Simulation summary

formula; symmetry; case; functional; result; experimental value
vacancy-ordered double perovskite Cs2TeBr6; Fm-3m; -; an optimally tuned hybrid (PBE-based, with a spin-orbit correction); calculated excess of the least direct gap over the band gap, by the optimally tuned hybrid 0.28 eV; -
monoclinic Lu₂TaO₄(AsO₄); P2/c; -; r2SCAN; volume 11.7 Å³ per atom; -
orthorhombic Cs₂AuRhO₄; Amm2; -; r2SCAN; calculated band gap 0.76 eV; -
tetragonal Na₃Li₃B₂N₄; P4̄; spin polarization neglected; r2SCAN; energy of formation -0.76 eV per atom; -
monoclinic CoMnO(PO₄); C2/c; -; r2SCAN; volume 10.9 Å³ per atom; -
orthorhombic Na₂ZnH₄; Pmn2₁; -; PBE; volume 15.9 Å³ per atom; -
Ta2Be3Al; P63/mmc; -; r2SCAN; volume 12.5 Å³ per atom; -
hexagonal SrAs; P6̄2m; -; HSEsol; volume 30.0 Å³ per atom; -
tetragonal Cs₃Sr₂Cl₇; I4/mmm; -; r²SCAN0; calculated band gap 7.33 eV; -
orthorhombic RbFeCl₄; Pnma; -; r2SCAN; magnetisation μ0M in r2SCAN 0.00 T; -
hexagonal Mg₂Rh₂Zn₃Pb; P6₃/mmc; -; r2SCAN; "density 8.28 g/cm³; cohesive energy 2.90 eV/atom; states at Fermi level 0.39 per eV per atom"; -
Ta2O5; C2/m; -; r2SCAN; energy of formation -3.08 eV per atom; Ta2O5 (phase not stated): formation enthalpy = -2090 kJ/mol (298 K)